DFT results

Task: estimate the RPBE//rev-vdW-DF2 result for the reaction CoCp(CO)2* → CoCp(CO)* + CO* on Si-terminated CoSi2(111) precovered with 8.1 Cl per nm² (surface cell area 1.49 nm²) (remark: the surface itself rearranges).
Answer: transition-state energy referenced to the vapour-phase reactant 1.87 eV